{"formula": "monoclinic Sr2VNbO6", "sg": "C2/m, monoclinic", "xc": "r²SCAN", "DOS within ~0.4 eV of EF [states/eV per atom]": 0.193, "spin polarisation in the vicinity of the Fermi level [%]": 96.81, "largest single-site spin moment (m_max) [Bohr magnetons]": 1.503}
{"formula": "trigonal Ca3YAl8", "sg": "P3m1, trigonal", "case": "substitutional Na on the Ca site (Na_Ca) (next to 12 Al and 4 Ca), 1 of 9 replaced", "xc": "r²SCAN", "DOS within ~0.4 eV of EF [states/eV per atom]": 0.471}
{"formula": "monoclinic Ti8C3N2", "sg": "C2/m, monoclinic", "xc": "DFT-LDA", "DOS within ~0.4 eV of EF [states/eV per atom]": 0.483}
{"formula": "monoclinic RhPt2Bi4", "sg": "C2/m, monoclinic", "case": "neutral Rh antisite on the Bi site (Rh_Bi) (5-fold site), 28-atom simulation cell", "xc": "GGA-PBEsol", "DOS within ~0.4 eV of EF [states/eV per atom]": 0.610}
{"formula": "rhombohedral Ba2CaBiO6", "sg": "R-3, rhombohedral", "case": "neutral O monovacancy (V_O), 30-atom simulation cell", "xc": "GGA-PBEsol", "DOS within ~0.4 eV of EF [states/eV per atom]": 0.617}
{"formula": "Zr2Cr3Si", "sg": "P63/mmc", "xc": "HSE12s", "DOS within ~0.4 eV of EF [states/eV per atom]": 0.692}
{"formula": "orthorhombic Sr2CuNi3Sb4", "sg": "C222, orthorhombic", "xc": "HSE", "DOS within ~0.4 eV of EF [states/eV per atom]": 0.385}
{"formula": "RuPt2NiAl4", "sg": "I4/mmm", "case": "neutral Ni-on-Ru antisite, 32-atom cell", "xc": "SOGGA", "DOS within ~0.4 eV of EF [states/eV per atom]": 0.388}